Q: What does r2SCAN+rVV10 with HSE06 band edges give for antisite Li on the Rb sublattice in Rb₅LiO₂Te in P4/mmm (most favourable growth environment for this defect, position 4i, (x, y, z) = (0, 0.5, 0.26))?
A: The E_form (E_F at midgap) is 1.05 eV.

Task: estimate the r2SCAN with HSE06 band edges result for a nitrogen-for-oxygen substitution (NO) in CaP4O11 in Cmce (16g site at (0.1, 0.01, 0.27), under growth conditions most favorable to the defect).
Answer: E_form (E_F at midgap) 1.30 eV

Q: What does r2SCAN with HSE06 band edges give for a niobium-for-titanium substitution (NbTi) in orthorhombic CaTiO3 (at the defect's most favorable μ limit) (remark: further charges may be stable; By its imaginary polar vibration the perfect crystal would distort at 0 K, and these numbers are for the undistorted form)?
A: The E_form (E_F at midgap) is -1.79 eV.

Q: What does r2SCAN with HSE06 band edges give for a nitrogen-for-oxygen substitution (NO) in ordered Hf0.875Ti0.125O2 in P1 (1a site, fractional coordinates 0.88, 0.13, 0.76, growth limit where the defect forms most readily)?
A: The E_form (E_F at midgap) is 2.17 eV.

Q: What does r2SCAN with HSE06 band edges give for an oxygen interstitial (O(i)) in rutile HfO2 in P42/mnm (at the defect's most favorable μ limit)?
A: The E_form (E_F at midgap) is 1.21 eV.

Q: What does r2SCAN with HSE06 band edges give for an interstitial potassium atom (K(i)) in rutile SnO2 (at the defect's most favorable μ limit)?
A: The E_form (E_F at midgap) is 4.51 eV.

Q: What does r2SCAN with HSE06 band edges give for Ba on La's site in BaLa2O4 in Fd-3m (in the growth that favours it most) (remark: further charges may be stable)?
A: The E_form (E_F at midgap) is -0.23 eV.

Task: estimate the r2SCAN with HSE06 band edges result for a lanthanum-for-barium substitution (LaBa) in Ba2SrWO6 in R-3 (at the defect's most favorable μ limit) (remark: further charges may be stable).
Answer: E_form (E_F at midgap) -0.76 eV

Task: estimate the r2SCAN with HSE06 band edges result for an interstitial iron atom (Fe(i)) in B-Ta2O5 (at the defect's most favorable μ limit) (remark: further charges may be stable).
Answer: E_form (E_F at midgap) -1.49 eV

Task: estimate the r2SCAN+rVV10 with HSE06 band edges result for In on Sn's site in BaSnF4 in P4/nmm (in the growth that favours it most).
Answer: E_form (E_F at midgap) 0.52 eV

Task: estimate the r2SCAN with HSE06 band edges result for a chlorine-for-oxygen substitution (ClO) in Ba4Sn3O10 in I4/mmm (4e (0, 0, 0.21), under optimal growth conditions for forming this defect) (remark: further charges may be stable).
Answer: E_form (E_F at midgap) 0.31 eV

Q: What does r2SCAN+rVV10 with HSE06 band edges give for an oxygen-for-fluorine substitution (OF) in Sn3F8 in P21/c (4e (0.31, 0.04, 0.14), under optimal growth conditions for forming this defect)?
A: The E_form (E_F at midgap) is 0.91 eV.

Task: estimate the r2SCAN+rVV10 with HSE06 band edges result for a nitrogen-for-oxygen substitution (NO) in SbPO4 in P21/m (2e (0.83, 0.25, 0.33), under optimal growth conditions for forming this defect).
Answer: E_form (E_F at midgap) 1.44 eV

Q: What does r2SCAN with HSE06 band edges give for a silicon-for-aluminum substitution (SiAl) in Sr2Al6O11 in Pnnm (lattice site 8h, frac. coords 0.12 0.29 0.21, in the growth limit where the defect forms most readily)?
A: The E_form (E_F at midgap) is -0.66 eV.

Q: What does r2SCAN with HSE06 band edges give for an interstitial hydrogen atom (H(i)) in Ba3Sr4O7 in Immm (at the defect's most favorable μ limit) (remark: further charges may be stable)?
A: The E_form (E_F at midgap) is 0.65 eV.

Task: estimate the r2SCAN with HSE06 band edges result for an arsenic interstitial (As(i)) in Ag2VO2(AsO4) in P-1 (at the defect's most favorable μ limit) (remark: further charges may be stable).
Answer: E_form (E_F at midgap) 1.77 eV